## Ba12Zr9Mo2O36 (space group Cmmm), ion: O, by: vacancy, directions: 1
a learned potential (on structures that it relaxed and DFT didn't) results
MLIP migration energy for vacancy-mediated O diffusion along the most favorable pathway: 2.28 eV

## Zr$_3$Ge$_2$O$_{10}$ (space group I4$_1$/a), ion: O, by: vacancy, directions: 1
a learned potential (on structures that it relaxed and DFT didn't) results
MLIP migration energy for vacancy-mediated O diffusion along the most favorable pathway: 1.43 eV

## silver tantalate (space group R$\bar{3}$c), ion: O, by: vacancy, directions: 1
a learned potential (on structures that it relaxed and DFT didn't) results
MLIP migration energy for vacancy-mediated O diffusion along the most favorable pathway: 0.61 eV